First-principles data

- amorphous gallium zinc oxide with an atomic Ga:Zn ratio of 5:1, Zn atom (bonded to 4 O; to 5 O without the defect; 3.15 Å from the defect) at interstitial H (charge -1; as H on metal; nearest metals Ga at 1.6 Å, Ga at 2.4 Å, Ga at 2.9 Å, Ga at 3.0 Å and Zn at 3.1 Å): LAK on r²SCAN geometries (remark: such values missed their lab check; a learned potential made the glass; usually not the lowest form at this charge) ⁶⁷Zn quadrupole coupling C_Q (eQV_zz/h) 18.3 MHz
- AlIr [Pm-3m], freestanding 1.33-nm-diameter nanowire oriented along the [111] direction, 54 atoms per repeat, as Al27Ir27, 300 K, current along the wire: RPBE on rescaled r²SCAN geometries (remark: not checked against measurements; functionals differ widely on its moments; its moments gain little, and may vanish with more k-points; the k-mesh may miscount a channel) ballistic conductance for a Fermi level shift of -0.2 eV 7.18 G₀, ballistic conductance for a Fermi level shift of -0.1 eV 6.61 G₀, ballistic conductance for a Fermi level shift of +0.1 eV 5.45 G₀, ballistic conductance for a Fermi level shift of +0.2 eV 4.54 G₀
- gaseous SnF2Cl2, name: dichlorodifluorotin: ωB97M-V//ωB97X-D3(BJ) Cl 3p contribution to the orbital occupied by the extra electron at the optimized anion geometry 39 %, Sn 5s contribution to the orbital occupied by the extra electron at the optimized anion geometry 37 %, Sn 5p contribution to the orbital occupied by the extra electron at the optimized anion geometry 12 %, F 2p contribution to the orbital occupied by the extra electron at the optimized anion geometry 7 %, rms radius of the added electron's orbital at the anion equilibrium geometry 2.2 angstrom
- bare TiN(100), MoO2Cl2 adsorbed on a full inhibitor layer of trichloro(propyl)silane (bound by Si(nPr)Cl3 → SiC3H7Cl2* + Cl*; 1.7 per nm²), less one molecule per cell,, 1.78 nm² cell: rev-vdW-DF2//r²SCAN+rVV10 (remark: not checked against measurements; its electronic state is in doubt) E_ads of the molecule (negative = bound) -3.66 eV